DFT results

K2Cu3Se3 (Cmc21) | r²SCAN+rVV10, from the optical spectrum | free-carrier plasma energy 2.58 eV
La3ZnN2 (P63/mmc), wavelength: 633, thickness: 10 | r²SCAN, from the optical spectrum | free-carrier plasma energy 2.69 eV
AsTe3 (R-3m) | r²SCAN+rVV10, from the optical spectrum | free-carrier plasma energy 10.63 eV
La3RhAu5In3 (P3m1) | r²SCAN, from the optical spectrum | free-carrier plasma energy 4.24 eV
perovskite CaNiH3 | r²SCAN, from the optical spectrum | free-carrier plasma energy 5.23 eV
Ag2AlO2 (R-3m) | r²SCAN, from the optical spectrum | free-carrier plasma energy 3.73 eV
Li3SnGe2 (Cmcm) | r²SCAN, from the optical spectrum | free-carrier plasma energy 5.94 eV
VRuIr6 (P4332) | r²SCAN, from the optical spectrum | free-carrier plasma energy 4.27 eV
BaC3F (P-3m1) | r²SCAN, from the optical spectrum | free-carrier plasma energy 3.93 eV
MgAgAu14 (P4/mmm) | r²SCAN+rVV10, from the optical spectrum | free-carrier plasma energy 7.46 eV
ZnSc8Hf6N15 (R3m) | r²SCAN, from the optical spectrum | free-carrier plasma energy 4.38 eV
AgZnAl4 (P63/mmc) | r²SCAN, from the optical spectrum | free-carrier plasma energy 8.30 eV
Pd5HgS (P4/mmm) | r²SCAN, from the optical spectrum | free-carrier plasma energy 3.05 eV
NaSc3S4 (R-3m) | r²SCAN+rVV10, from the optical spectrum | free-carrier plasma energy 3.27 eV
In2GeTe3 (Immm) | r²SCAN, from the optical spectrum | free-carrier plasma energy 4.93 eV
BaPd2Al2 (P4/nmm) | r²SCAN, from the optical spectrum | free-carrier plasma energy 4.74 eV